Simulation summary

Within scalar-relativistic Hartree-Fock, a two-atom system of uncharged S and As in free space (lowest electronic state obtained, classical binary collision, repulsive part of the potential only, energy in the centre-of-mass frame) (remark: not checked against measurements) is found to have a transport cross-section σ$_{tr}$ at E = 100 eV of 3.61 Å², a transport cross-section σ$_{tr}$ at E = 300 eV of 2.06 Å², a transport cross-section σ$_{tr}$ at E = 1000 eV of 1.03 Å² and a transport cross-section σ$_{tr}$ at E = 3000 eV of 0.489 Å². Within LAK on r2SCAN geometries, an In atom (bonded to 5 O; to 6 O without the defect; 2.64 Å from the defect) at an O vacancy holding two H (charge +2; as one H on metal and a hydroxyl; the missing O was bonded to 2 In and 1 Zn; nearest metals In at 2.0 Å, In at 2.3 Å, Zn at 2.7 Å, Ga at 3.4 Å and Ga at 3.6 Å) in amorphous form of InGaZnO$_4$ (remark: such values missed their lab check, which had only other elements; a learned potential made the glass; the structure isn't a minimum in HSE06) is found to have a quadrupole coupling constant C_Q of ¹¹⁵In of 318 MHz. Within CCSD(T)//ωB97X-D3(BJ), cleavage of the WSCl$_2$–Cl bond in gas-phase WSCl$_3$ (remark: not checked against measurements; some of this molecule's thresholds have a large triples correction; a ground state's spin is unsure) is found to have a bond dissociation energy at 0 K of 3.76 eV. Within r2SCAN ΔSCF on r2SCAN+rVV10 geometries, a surface O atom (bonded to 3 Hf, and to Hf of the adsorbate; 1.4 Å below the adsorbate-free surface's top heavy atom) beside the adsorbed product of the step O-H* + O-Hf(NEt2)3* → (O)2Hf(NEt2)2* + HNEt2 (earlier: Hf(NEt2)4 binds at O-H and loses NEt2 as HNEt2) on hydroxylated monoclinic HfO2(-111), with 2.3 terminal OH and 2.3 bridging OH per nm² (coverage 0.76 per nm²) (remark: its lab check passed, but had no case like this; the product may have lower forms) is found to have an E$_B$(O 1s) (adsorbate-free surface E$_{vac}$ = 0, calibrated to one experimental line) of 534.74 eV, an O 1s core-level shift with respect to the substrate line of -0.46 eV, an O 1s CLS in the initial-state approximation, relative to the substrate peak of -0.37 eV and an O 1s final-state shift vs. the substrate line of -0.09 eV. Within r²SCAN, β-Ga$_2$O$_3$:Tl (C2/m) with [Tl] = 1.6×10²¹ cm⁻³ (4.17% of the Ga sites) (neutral dopant in a periodic supercell, site coordinated by 6 O, undoped r2SCAN lattice parameters, C$_s$ site symmetry, without SOC) (remark: not checked against measurements) is found to have a root-mean-square matrix element for electron scattering by dopants, multiplied by the cell volume, at wavevector transfer 0.67 Å⁻¹ and 1.21 eV from the band edge of 120 eV Å³. Within rev-vdW-DF2//r2SCAN+rVV10, an inhibitor layer of acetylacetone (enol) (bound by Hacac + OH* → C5H7O2* + H2O) on amorphous Al$_2$O$_3$ with 7.2 OH/nm² (supercell area of 1.11 nm²) (remark: r2SCAN+rVV10 missed its lab check on layers' densities and losses; one patch of a glass that a learned potential made; the slab has a lower form) is found to have an areal density at saturation (limit: no sites left, or further molecules bound more than 0.8 eV less strongly than the first) of 3.6 molecules per nm². A Hf atom (bonded to 6 O at 1.95 to 2.26 Å; 3.1 Å into the amorphous HfO2 from the electrode's outer plane) in a stack of Ti$_3$AlC(001)/a-HfO$_2$/Ti$_3$AlC(001) stack was studied in r²SCAN (remark: one small model of the interface; the stack's own moments are left out), where its net atomic charge of Hf from Bader analysis of the ground state equals 2.66 e and its number of electrons gained by the core-ionized atom in bands within ~1 eV of E$_F$ equals 0.62. initially bare CoSi2(111), ending in a Si-Co-Si trilayer, after adsorbing 24.6 F per nm² (1.10 nm² cell) was studied in r2SCAN+rVV10 (remark: a rebuilt layer, which a real surface needn't reach; from a provisional projection), where its ICOHP before modification, averaged over the intact back bonds between Co and lifted surface Si bound to 3 added F equals -2.43 eV and its average ICOHP(Si–Co) after modification over the back bonds that remain intact for a lifted surface Si bound to 3 added F equals -3.17 eV. polar orthorhombic (Pca21) Hf0.5Zr0.5O2 with Ge on 6.25% of the cation sites ((111) film at -2% biaxial strain, one quasi-random Hf15Zr15Ge2O64 cell, uniform polarization reversal with oxygen crossing the cation planes, through Pbcm) was studied in HSE06 on r2SCAN+rVV10 geometries, where its calculated band gap E$_g$ (at the transition state) equals 5.31 eV. Within optB88-vdW//rev-vdW-DF2, the reaction NiCp(NO)(g) + 4 SiH3Cl(g) → NiSi2(s) + 1/3 CpH(g) + 2 SiCl2(g) + 2/3 C2H2(g) + HCN(g) + CO(g) + 19/3 H2(g) (remark: this method missed its lab check, putting depositions too far uphill) is found to have an electronic contribution to the reaction energy of 3.07 eV, a free energy of reaction, ΔG$_r$, at 200 °C and a partial pressure of 1 bar for each gas of -1.41 eV, a free energy of reaction, ΔG$_r$, at 300 °C and a partial pressure of 1 bar for each gas of -2.23 eV and a free energy of reaction, ΔG$_r$, at 400 °C and a partial pressure of 1 bar for each gas of -3.06 eV. a two-atom system of uncharged Li and V in free space (lowest-lying state found, classical elastic scattering, repulsive part of the interaction, V initially at rest, vs. Li lab kinetic energy) was studied in scalar-relativistic r2SCAN (remark: not checked against measurements), where its elastic stopping cross section at 114 eV equals 37.4 eV Å², its elastic stopping cross section at 341 eV equals 53.5 eV Å², its elastic stopping cross section at 1136 eV equals 70.8 eV Å² and its elastic stopping cross section at 3409 eV equals 76.3 eV Å². Within HSE06 on r2SCAN geometries, an In atom (bonded to 5 O and 1 H; to 6 O without the defect; 2.09 Å from the defect) at an O vacancy holding two H (charge +2; as one H on metal and a hydroxyl; the missing O was bonded to 3 In and 1 Zn; nearest metals In at 2.0 Å, Zn at 2.1 Å, In at 2.3 Å, In at 2.7 Å and Ga at 3.1 Å) in amorphous In-Ga-Zn oxide (In:Ga:Zn = 4:2:3) (remark: such values missed their lab check, which had only other elements; a learned potential made the glass; the sign means little, as η is near 1) is found to have a quadrupole coupling constant C_Q of ¹¹⁵In of -112 MHz. monoclinic (P21/c) ZrO2 with Sr on 6.25% of the cation sites and compensating vacancies on 3.12% of the O sites, with the dopants filling adjacent cation planes in turn, normal to the polar phase's b axis (stress-free, Zr30Sr2O62 cell) was studied in HSE (remark: not checked against measurements), where its calculated band gap E$_g$ (counting any defect levels) equals 5.20 eV. Within ωB97M-V//ωB97X-D3(BJ), the gas-phase dissociative ionization e⁻ + Zr(MeCp)2Me(OMe) → Zr(MeCp)2(OMe) + CH3⁺ + 2 e⁻ (remark: not checked against measurements) is found to have a thermochemical threshold at 0 K of 12.28 eV. a (111)-stacked superlattice of SrO and BaO, both in the sodium chloride structure (repeating sequence of 2 then 1 cation planes, unstressed cell) was studied in DFT-LDA (remark: not checked against measurements), where its energy relative to 0.667 rock-salt SrO + 0.333 rock-salt BaO equals 37.0 meV per formula unit. an O vacancy near the interface of amorphous SiO2 on amorphous InGaZnO4 (3.3 Å into the amorphous InGaZnO4 from interface 1, at a site bonded to 1 Ga + 1 In + 2 Zn) was studied in HISS (remark: one site in one model; shallow levels aren't counted; includes a wider rearrangement of the stack; a lower structure may be missing), where its equilibrium charge state for E$_F$ = E$_{VBM}$ of a-InGaZnO$_4$ equals 2 e and its q at E$_F$ = E$_{CBM}$ of amorphous InGaZnO$_4$ equals 0.00 e.